Within DFT-r2SCAN, N on Si's site with added H near the interface of pseudomorphic Si0.75Ge0.25 on Si(001) (0.3 Å into the Si0.75Ge0.25 from interface 1) (remark: one site in one model; one charge is only metastable; the passivant doesn't stay bonded at the defect; the same calculation in HSE06 missed its lab check) is found to have an ε(+1/0) − E_VBM, Si0.75Ge0.25 of -0.49 eV and an ε(0/-1) − E_VBM, Si0.75Ge0.25 of 0.91 eV.
an O vacancy near the interface of SiO2 on Si0.75Ge0.25(110) strained to Si (2.4 Å into the amorphous SiO2 from interface 1, at a site bonded to 2 Si) was studied in HISS (remark: one site in one model; one charge is only metastable; the same calculation in HSE06 missed its lab check), where its ε(+1/0) − E_VBM, Si0.75Ge0.25 equals -2.41 eV.
H_i near the HfO2/SiO2/Si0.75Ge0.25(001) interface (Si0.75Ge0.25 strained to Si) (0.3 Å into the amorphous SiO2 from interface 4, the lower (001) face of Si0.75Ge0.25 against SiO2, bonded to 1 O at charge +1, bonded to 1 Si at charge -1) was studied in HISS (remark: one site in one model; not converged with the cell's size; its depth differs with its charge; the same calculation in HSE06 missed its lab check), where its ε(+1/-1) − E_VBM, Si0.75Ge0.25 equals 0.30 eV.